Calculations on Zn2GePbAs4 in Fmm2, orthorhombic with HSE yield a theoretical band gap of 0.00 eV.
With r²SCAN, we obtain for Y2AuCuSi2 in P-6m2 a theoretical band gap of 0.00 eV.